ordered In$_{0.5}$Ga$_{0.5}$S (I4/mcm) / DFT (r2SCAN) / mass per unit volume 4.400 g/cm3 / mean nearest-neighbor separation 2.487 Å / a-axis lattice constant 7.851 Å / lattice constant c 6.090 Å / average distance between S and its 2 nearest neighbours 2.301 Å
GaNO$_2$Zn$_2$ (Cmc2$_1$) / GW (G₀W₀@r2SCAN) / theoretical max. energy gap near E$_F$ 2.102 eV / theoretical E$_{LUMO}$ − E$_{HOMO}$ 2.102 eV